tetragonal Sc3Pd12Sb (space group P4/mmm), neutral Pd monovacancy (VPd) (site 2 of 5), 32-atom host supercell, chemical potentials taken from the elemental phases
functional: r2SCAN+D3(BJ)-ATM+SOC
remark: doubtful: it includes the strain energy of another functional's geometry
E_form: 1.02 eV